First-principles data

## β-Si3N4(0001) with 6.0 OH/nm² and 6.0 NH/nm², reaction Ru(C6H6)(chd) → Ru(C6H6)* + chd (Ru(C6H6)(chd) = (benzene)(1,3-cyclohexadiene)ruthenium), in-plane cell area 1.50 nm²
HSE06-D3(BJ)//r2SCAN+rVV10 results
remark: r2SCAN+rVV10 missed its lab check on barriers; a higher saddle may lie on the way; a lower path may exist; a structure isn't fully relaxed; the saddle covers only part of the step; the saddle may be that of another motion; the slab has a lower form
transition-state energy relative to the adsorbed state: 3.62 eV
apparent barrier (transition state vs. separated reactants): 2.83 eV

## bare C54-TiSi2(001), reaction Ru(EtCp)(dmpd) → Ru(EtCp)* + dmpd* (Ru(EtCp)(dmpd) = (2,4-dimethylpentadienyl)(ethylcyclopentadienyl)ruthenium), 1.57 nm² cell
rev-vdW-DF2//r2SCAN+rVV10 results
remark: r2SCAN+rVV10 missed its lab check on barriers; a higher saddle may lie on the way; its electronic state is in doubt; the adsorbed molecule has a nearly broken bond; the saddle may be that of another motion; the slab has a lower form
transition-state energy relative to the adsorbed state: 0.67 eV

## amorphous WO3 with 4.1 OH per nm² (a model of tungsten's native oxide), reaction Mo(PhEt)2 → C16H19Mo* + H* (by C-H scission; Mo(PhEt)2 = bis(ethylbenzene)molybdenum), 1.46 nm² cell
HSE06-D3(BJ)//r2SCAN+rVV10 results
remark: r2SCAN+rVV10 missed its lab check on barriers; a lower path may exist; an electron probably moves on adsorption; its electronic state is in doubt; one patch of a glass that a learned potential made; the adsorbed molecule is an ion
transition-state energy relative to the adsorbed state: 3.82 eV

## W(110), with half a layer of O in threefold hollows (2×1), reaction Ru(EtCp)2 → C14H17Ru* + H* (by C-H scission, on the surface's metal atoms; Ru(EtCp)2 = bis(ethylcyclopentadienyl)ruthenium), 1.13 nm² cell
rev-vdW-DF2//r2SCAN+rVV10 results
remark: r2SCAN+rVV10 missed its lab check on barriers
transition-state energy relative to the adsorbed state: 0.59 eV
apparent barrier (transition state vs. separated reactants): -0.26 eV

## clean TiN(100), reaction C8H17S* → C8H16 + SH* at a full inhibitor layer of 1-octanethiol (bound by OctSH → C8H17S* + ½ H2; 5.6 per nm²), in-plane cell area 1.78 nm²
optB88-vdW//r2SCAN+rVV10 results
remark: r2SCAN+rVV10 missed its lab check on layers' densities and losses
activation energy barrier: 2.98 eV
reaction energy with products adsorbed: 1.24 eV
ΔE_r (gaseous product desorbed): 2.07 eV
product desorption energy: 0.83 eV

## clean Mo(110) surface, reaction C5H14NSi* → CH2* + C4H12NSi* at a full inhibitor layer of (dimethylamino)trimethylsilane (bound by SiMe3(NMe2) → SiC5H14N* + ½ H2; 2.0 per nm²), in-plane cell area 1.54 nm²
optB88-vdW//r2SCAN+rVV10 results
remark: r2SCAN+rVV10 missed its lab check on layers' densities and losses
activation energy barrier: 0.36 eV

## amorphous MoO3 with 4.1 OH per nm² (a model of molybdenum's native oxide), carrying the product of Ru(dmbd)(CO)3 → Ru(dmbd)(CO)2* + CO, reaction Ru(dmbd)(CO)2* + H2 → RuH(CO)2(dmbd·H)*, in-plane cell area 1.46 nm²
HSE06-D3(BJ)//r2SCAN+rVV10 results
remark: not checked against measurements; from a constrained structure, not a true saddle; its electronic state is in doubt; one patch of a glass that a learned potential made; the precursor's own reaction is doubtful
transition-state energy relative to the adsorbed state: 0.77 eV
apparent barrier (transition state vs. separated reactants): 0.53 eV

## Si(100)-(2×1), with one H on each dimer atom, carrying the product of Si-H* + Mo(NMe2)4 → Si-Mo(NMe2)3* + HNMe2, reaction Mo(NMe2)3* + H2 → MoH(NMe2)2* + HNMe2, in-plane cell area 1.18 nm²
optB88-vdW//r2SCAN+rVV10 results
remark: not checked against measurements; a lower path may exist; the precursor's own reaction is doubtful
transition-state energy relative to the adsorbed state: 1.16 eV
apparent barrier (transition state vs. separated reactants): 0.94 eV

## Si0.5Ge0.5(100)-(2×1), with one H on each dimer atom, reaction MoCl5 → MoCl5* (in which the surface's Si-Ge bond parts), 1.22 nm² cell
rev-vdW-DF2//r2SCAN+rVV10 results
remark: r2SCAN+rVV10 missed its lab check on barriers; a structure isn't fully relaxed; one random arrangement of the alloy; other bonds change too
transition-state energy relative to the adsorbed state: 0.94 eV
apparent barrier (transition state vs. separated reactants): 0.14 eV

## bare Rh(111), reaction MoF6 → MoF5* + F*, 0.99 nm² cell
optB88-vdW//r2SCAN+rVV10 results
remark: r2SCAN+rVV10 missed its lab check on barriers; its electronic state is in doubt; r2SCAN+rVV10's magnetism here may be an artefact
transition-state energy relative to the adsorbed state: 0.48 eV
apparent barrier (transition state vs. separated reactants): -0.60 eV

## a-Al2O3 (F coverage: 7.2 nm⁻²), reaction Mo(PhEt)2 → Mo(PhEt)* + PhEt (Mo(PhEt)2 = bis(ethylbenzene)molybdenum), in-plane cell area 2.22 nm²
optB88-vdW//r2SCAN+rVV10 results
remark: r2SCAN+rVV10 missed its lab check on barriers; a higher saddle may lie on the way; a lower path may exist; one patch of a glass that a learned potential made; the saddle covers only part of the step; the slab has a lower form
transition-state energy relative to the adsorbed state: 2.05 eV

## OH-functionalized 4H-SiC(0001) with one group on each top-layer Si atom, reaction O-H* + HfCp(NMe2)3 → O-Hf(NMe2)3* + CpH (HfCp(NMe2)3 = (cyclopentadienyl)tris(dimethylamido)hafnium), in-plane cell area 0.98 nm²
rev-vdW-DF2//r2SCAN+rVV10 results
remark: r2SCAN+rVV10 missed its lab check on barriers; on the hexagonally stacked one of this polytype's two terraces; the saddle may be that of another motion
transition-state energy relative to the adsorbed state: 1.88 eV
apparent barrier (transition state vs. separated reactants): 1.23 eV